Computed values

## zinc-blende GaP (F-43m), interstitial Al, charge +1
r2SCAN results
on-site force constant of Al along the softest direction: 8.3 eV/Å²
on-site force constant of Al along the intermediate principal axis: 8.3 eV/Å²
Al self-force constant along the stiffest principal axis: 14.5 eV/Å²

## cubic CaF₂, calcium-site lanthanum, net spin 0 μB at charge +1 and 1 μB at charge 0
HISS results
remark: this method missed its lab check
E(0/1+) - E_VBM: 9.55 eV
E_CBM - E(0/1+): 1.05 eV

## amorphous In-Ga-Zn oxide (In:Ga:Zn = 4:1:1), O atom (bonded to 2 In and 1 Ga; 3.18 Å from the defect) at interstitial H (charge -1; as H on metal; nearest metals In at 1.8 Å, In at 3.1 Å, In at 3.4 Å, In at 3.5 Å and In at 3.5 Å)
r2SCAN results
remark: such values missed their lab check; a learned potential made the glass; usually not the lowest form at this charge; the sign means little, as η is near 1
electric quadrupole coupling constant C_Q of the O-17 nucleus: -2.32 MHz
electric-field-gradient (EFG) asymmetry η: 0.97

## gas-phase ion-pair formation e⁻ + CoCp(vtms) → CoCp⁻ + SiMe3(vinyl)⁺ + e⁻, vtms: vinyltrimethylsilane
ωB97M-V//ωB97X-D3(BJ) results
remark: not checked against measurements; a structure keeps a stray imaginary mode
thermochemical threshold at 0 K: 10.30 eV

## single F-for-O substitution in an amorphous oxide with cation composition In:Ga:Zn = 3:1:1, at an O site originally bonded to Ga at 2.00 Å, In at 2.19 Å, In at 2.32 Å, In at 2.34 Å
r2SCAN results
remark: a learned potential made the glass; not checked against measurements; one site in one model
Fermi level, counted upwards from the conduction band minimum, at which the ion takes two electrons and parts into a neutral O vacancy and a distant ion (charge +1): 1.53 eV

## bare Cu(111), reaction RuO4 → RuO3* + O* (dissociative adsorption), 0.88 nm² cell
r²SCAN+rVV10 results
remark: this method missed its lab check on barriers; a higher saddle may lie on the way; a structure isn't fully relaxed; the saddle covers only a later part of the step; the saddle covers only part of the step
backward reaction barrier: 0.14 eV

## NZr (Fm-3m), free-standing (100) slab, 2.29 nm thick,, 10 atomic layers
r2SCAN results
N(EF): 0.327 states/(eV atom)

## a-In–Ga–Zn–O with cation ratio In:Ga:Zn = 2:3:1, O atom (bonded to 2 In and 2 Ga; 3.07 Å from the defect) at interstitial H (charge +1; as a hydroxyl; nearest metals Ga at 2.5 Å, In at 2.6 Å, Ga at 2.7 Å, In at 2.9 Å and Ga at 2.9 Å)
r2SCAN results
remark: not checked against measurements; a learned potential made the glass; without the cell's charged background, about 0.2 eV higher per unit of positive charge; with the core hole its sign may differ
O 1s binding energy shift without final-state effects, relative to the O average in the defect-free film: 0.16 eV
O 1s binding energy shift in the initial-state approximation, relative to the same atom without the defect: 0.13 eV